Computed values

We ran r²SCAN+rVV10 on the band of the Si-O stretch of OH bonded to Si (mixed with the motion of the slab's own bonds; bend of OH bonded to Si; 2 modes per cell) at the reacting site before the step O-SiMe3* + MgCp2 → O-Mg(C5H5)* + Si(C5H5)Me3 (earlier: SiMe3(NMe2) binds at O-H and loses NMe2 as HNMe2) on hydroxylated (101) face of α-cristobalite SiO2 with 4.9 OH nm⁻² present as single silanols (A_cell = 1.6 nm²) (remark: such values missed their lab check in r2SCAN+rVV10) and found that its harmonic vibrational frequency of the band's lowest mode is 952 cm⁻¹ and its maximum harmonic wavenumber among the band's modes is 979 cm⁻¹.